Simulation summary

With r²SCAN+rVV10 with HSE06 band edges, we obtain for the cubic PaAs (100)/rhombohedral zirconium dichloride (0001) contact (remark: this method failed a lab check: a barrier's change between two metals on one substrate) a barrier height Φ$_{Bn}$ of 0.36 eV and a barrier height Φ$_{Bp}$ of 1.01 eV.
With r²SCAN+rVV10, we obtain for I41/a SrZnF4(112) on P-1 Bi4O7(010) a work of separation (WoS) of 0.49 J/m2, a shortest nearest-neighbor distance across the interface of 2.55 angstrom and an interfacial dipole energy of 0.47 eV.